Compound & Case & Method & Remark & Result \\
\hline
CHCCHCCHC* → CHCCHCCH* + C* on Rh(100) & - & rev-vdW-DF2 & this method missed its lab check; the barrier may be too low, as DFT didn't follow the whole path & forward activation barrier from the adsorbed reactant 0.96 eV \\
reaction Co(CH3N(CH2)CH2CH2N(CH3)CH3)* → Co* + CH3N(CH2)CH2CH2N(CH3)CH3* on Al/Co-terminated CoAl(110) precovered with 4.4 AlCl per nm² & 0.91 nm² surface supercell & RPBE//rev-vdW-DF2 & a lower path may have been missed; DFT didn't follow the whole path & forward activation barrier from the adsorbed reactant 1.39 eV; reverse reaction barrier with respect to separately adsorbed products 1.33 eV \\
the reaction Ti(N(CH3)2)2(Cp)* → Ti(N(CH3)2)2* + (Cp)* on Si/Ti-terminated C54-TiSi2(131) (axes a < b < c) & - & r2SCAN+rVV10//rev-vdW-DF2 & the same calculation in rev-vdW-DF2 missed its lab check & forward activation barrier from the adsorbed reactant 2.05 eV \\
CH3CH2OH* → CH3CH2O* + H* on Mo(110) precovered with 10.7 CO/nm² & 1.12 nm² surface supercell & RPBE//rev-vdW-DF2 & the reactant is unbound in this method, so this means little & forward activation barrier from the adsorbed reactant 0.62 eV \\
the reaction Ir(C2H4)2(acac)* → Ir(C2H4)(acac)* + C2H4* on Ir(100) & acac: acetylacetonate & r2SCAN+rVV10//rev-vdW-DF2 & the same calculation in rev-vdW-DF2 missed its lab check; it probably has a faster way to split & forward activation barrier from the adsorbed reactant 0.19 eV; E_TS relative to the gas-phase reactant -4.09 eV \\
dissociation of adsorbed NH into adsorbed H and N on Al-terminated NiAl(100) & - & RPBE//rev-vdW-DF2 & - & forward activation barrier from the adsorbed reactant 1.73 eV \\
Si2H6* decomposition to SiH3SiH2* and H* on the (0001) face of ruthenium carrying 2.5 acetylacetonate groups per square nanometer & 1.59 nm² cell, acac: acetylacetonate & rev-vdW-DF2 & this method missed its lab check on clean surfaces' barriers; an adsorbate has partly split; an adsorbed state may be short-lived; it may split as it lands & forward activation barrier from the adsorbed reactant 0.07 eV \\
reaction SiH3N(CH3)2* → N(CH3)2* + SiH3* on Co/Si-terminated CoSi(100) precovered with 0.6 iPr-dad per nm² & 1.56 nm² cell, iPr-dad: 1,4-diisopropyl-1,4-diazabutadiene & RPBE//rev-vdW-DF2 & it may split as it lands; only an estimate, as no saddle converged & forward activation barrier from the adsorbed reactant 0.66 eV \\
surface reaction Si2Cl6* → SiCl2SiCl3* + Cl* over NiSi(111) (Ni/Si termination) at an iPr-amd coverage of 1.3 per nm² & 1.54 nm² cell, iPr-amd: N,N'-diisopropylacetamidinate & rev-vdW-DF2 & this method missed its lab check on clean surfaces' barriers & forward activation barrier from the adsorbed reactant 0.51 eV; E_TS relative to the gas-phase reactant -0.11 eV \\
SiH2I2* → SiH2I* + I* on Si-terminated tetragonal WSi2(112) with 14.5 preadsorbed Si atoms/nm² & 1.24 nm² surface supercell & r2SCAN+rVV10//rev-vdW-DF2 & the same calculation in rev-vdW-DF2 missed its lab check on clean surfaces' barriers; the surface itself rearranges; the layer rearranges into a lower form than its reference; an adsorbed state may be short-lived; the barrier may be far too high, as the path may not begin at the reactant's lowest pose; the search may have missed a lower arrangement of the layer & forward activation barrier from the adsorbed reactant 0.40 eV \\
reaction AlH(CH3)2* → AlH(CH3)* + CH3* on Al/Ir-terminated IrAl(110) precovered with 7.8 Cl per nm² & 1.02 nm² surface supercell & RPBE//rev-vdW-DF2 & an adsorbed state may be short-lived; it may split as it lands; the saddle has no imaginary mode on a rigid slab; the surface itself rearranges; the layer rearranges into a higher form than its reference, and a lower one may exist; the barrier may be too low, as DFT didn't follow the whole path & forward activation barrier from the adsorbed reactant 1.00 eV \\
reaction Ni(CH3CH(CH2)CH3)Cl* → NiCl* + CH3CH(CH2)CH3* on Al-terminated Ni2Al3(10-11) & - & RPBE//rev-vdW-DF2 & - & forward activation barrier from the adsorbed reactant 0.17 eV \\